First-principles data

DFT-r2SCAN predicts that Ti solute atom at the [1-10]-axis Σ3 symmetric tilt CSL boundary on the (111) plane of bcc W (on a W site at a distance of 2.9 Å from the grain boundary plane, 1 solute atom per 0.70 nm² of boundary) (remark: this method missed its lab check) has a segregation energy from a substitutional site in bulk W (negative if bound) of 0.23 eV.
DFT-PBEsol predicts that F at the W(110)/TiN(111) coincidence interface with N-terminated TiN (Γ = 1/0.99 atoms/nm², 14:13 interface supercell, twisted by 0.8°, TiN lattice strained 0.8% and -2.2%) (remark: not checked against measurements; an idealized interface, with no sites tried inside the TiN) has a segregation energy from a substitutional site in bulk W (negative if bound) (most stable site) of -3.24 eV.